Simulation summary

r2SCAN+U shifted to the HSE06 gap run on Li6FeV(CO3)2(PO4)2 [No. 6] finished: refractive index at 589 nm (along b) = 1.60, refractive index at 589 nm (at 32° from a) = 1.66, refractive index at 589 nm (at 25° from c) = 1.69
r2SCAN shifted to the HSE06 gap run on PdTeO4 [No. 15] finished: refractive index at 589 nm (at 41° from c) = 2.24, refractive index at 589 nm (along b) = 2.29, refractive index at 589 nm (at 44° from a) = 2.49
r2SCAN+rVV10 shifted to the HSE06 gap run on C9H10N2O4 [No. 2] finished: refractive index at 589 nm (at 31° from a) = 1.52, refractive index at 589 nm (at 42° from c) = 2.08, refractive index at 589 nm (at 49° from b) = 2.26
r2SCAN+rVV10 shifted to the HSE06 gap run on GaAs [No. 136] finished: refractive index at 589 nm (across c) = 3.60, refractive index at 589 nm (along c) = 3.48; vs expt.: GaAs (F-43m): refractive index 3.3 (below the gap); GaAs (zincblende, F-43m): refractive index 3.4 (300 K)
r2SCAN shifted to the HSE06 gap run on CuSe3O9 [No. 9] finished: refractive index at 589 nm (at 48° from a) = 1.76, refractive index at 589 nm (along b) = 1.80, refractive index at 589 nm (at 13° from c) = 1.88
r2SCAN+rVV10 shifted to the HSE06 gap run on C16H32N2O9 [No. 5] finished: refractive index at 589 nm (at 15° from a) = 1.63, refractive index at 589 nm (along b) = 1.64, refractive index at 589 nm (at 11° from c) = 1.65
r2SCAN shifted to the HSE06 gap run on CsHgIrF6 [No. 149] finished: refractive index at 589 nm (across c) = 2.17, refractive index at 589 nm (along c) = 1.55
r2SCAN+rVV10 shifted to the HSE06 gap run on CdTc2O8 [No. 164] finished: refractive index at 589 nm (across c) = 2.18, refractive index at 589 nm (along c) = 2.17